DFT results

[r²SCAN+rVV10//rev-vdW-DF2] reaction NiCp2(g) + 3 SiH2I2(g) → NiSi2(s) + CpH(g) + 5/2 C2H4(g) + SiI2(g) + 2 I2(g) (remark: this method missed its lab check, putting depositions too far uphill): reaction energy (electronic) = 2.40 eV, free energy change of the reaction at 200 °C, 1 bar of each gas = 1.00 eV, free energy change of the reaction at 300 °C, 1 bar of each gas = 0.66 eV, free energy change of the reaction at 400 °C, 1 bar of each gas = 0.33 eV